Simulation summary

alpha-quartz silica by DFT (LDA) -> E − E(C2221) -12.12 meV/atom